Calculated properties

1. triclinic ZnGa$_{2}$TeS$_{3}$ (P1): r2SCAN meta-GGA k²_max (thickness-shear mode) 0.5 %, largest effective e$_{31}$ of a substrate-clamped film 0.11 C/m2, largest piezoelectric energy harvesting (PEH) figure of merit 0.14 GPa